Crystal	Space group	Method	Remark	Result
Sc2SbS	R-3m, rhombohedral	PBEsol	-	calculated Eg 0.00 eV
Ge5HfN8	R-3m, rhombohedral	M11-L	-	effective mass of electrons 0.15 m_0
Ag2Na2Br3I	C2, monoclinic	HSE06	doubtful: it includes the strain energy of another functional's geometry	ΔE_mix vs. I-42m Ag4Br3I and I-42m Na4Br3I -2.550 meV atom⁻¹
IrAu2	I4/mmm	PBEsol	-	intraband plasma frequency ωp (E ∥ c) 3.971 eV; orientationally averaged ρλ figure of merit 8.351 10⁻¹⁶ Ω m²; (ρλ)_ab 7.018 10⁻¹⁶ Ω m²; out-of-plane (c-axis) ρλ product 13.47 10⁻¹⁶ Ω m²